Computed values

We ran Boltzmann equation in r2SCAN, with Hg's mass set to 112.4 on tetragonal CdHg₂MgTe₄ (space group I-42m) (temperature: 300, grain: 20, mass of: Hg, mass: 112.4) and found that its r2SCAN Boltzmann-transport lattice thermal conductivity κ_lat at 300 K, averaged over x, y and z, with the mass of one element artificially changed is 1.06 W m-1 K-1, its largest eigenvalue of κ_lat (r2SCAN, phonon BTE, T = 300 K, one element's mass altered) is 1.11 W m-1 K-1, its lattice thermal conductivity along the least conductive direction at 300 K (BTE, r2SCAN, one element's atomic mass modified) is 0.97 W m-1 K-1, its κ_lat anisotropy ratio (max/min) at 300 K from the r2SCAN phonon BTE with mass substitution on a single element is 1.14, its direction-averaged κL at 300 K without isotope scattering (r2SCAN phonon BTE, modified atomic mass for one element) is 1.07 W m-1 K-1 and its mean phonon Γ/ω at 300 K (r2SCAN BTE, atomic mass of one species altered) is 4.51 %.
When antipovite (Cu₅O₁₀P₂) is calculated with r2SCAN+U, the calculated band gap Eg is 1.98 eV.
We ran HSE06 on Cu2ZnGeTe2S2 (space group C2) and found that its κ_lat (a axis, 300 K, HSE06 BTE) is 5.29 W m-1 K-1, its κ_lat along the b axis at 300 K from the phonon Boltzmann equation in HSE06 is 5.47 W m-1 K-1, its component of the lattice thermal conductivity tensor along c at 300 K (DFT-HSE06, BTE) is 5.49 W m-1 K-1, its mean free path above which phonons carry half of the heat at 300 K (Boltzmann transport, HSE06) is 104.3 nm, its average lattice thermal conductivity without isotope scattering at 300 K from the Boltzmann transport equation using HSE06 is 5.42 W m-1 K-1 and its Γ_4ph/Γ_total of heat-carrying modes (300 K, BTE, HSE06) is 11.7 %.
We ran HSE06 on tetragonal BeMgTe₂ (space group I-42d) and found that its calculated direct band gap is 2.90 eV.
We ran isotropic Eliashberg theory in PBEsol on CNb₂S MAX phase (space group P6₃/mmc) and found that its superconducting Tc within the isotropic approximation to Eliashberg theory is 5.0 K. Measurements on it find a superconducting temperature of 5 K (MAX phase).
When tetragonal Ag₃Mg (space group I4/mmm) is calculated with r2SCAN with the coupling to phonons, the r2SCAN Sommerfeld coefficient is 3.08 mJ/(mol K²).
When C14 Ni₃SiTa₂ is calculated with r2SCAN, the bulk elastic modulus is 240 GPa.
When monoclinic Ge₂Ru (space group C2/m) is calculated with r2SCAN, the bulk elastic modulus is 158 GPa.